r2SCAN meta-GGA gives an O atom (bonded to 1 In and 2 Ga; 2.91 Å from the defect) at an O vacancy holding one H (charge +1; as H on metal; the missing O was bonded to 1 In, 1 Ga and 1 Zn; nearest metals Zn at 1.8 Å, In at 2.0 Å, Ga at 2.8 Å, Zn at 3.0 Å and Zn at 3.3 Å) in reduced-density amorphous InGaZnO$_{4}$ (ρ = 5.24 g cm⁻³) (remark: such values missed their lab check; a learned potential made the glass; the structure isn't a minimum in HSE06) a quadrupole coupling C_Q of ¹⁷O of 5.31 MHz and a field-gradient asymmetry η of 0.69.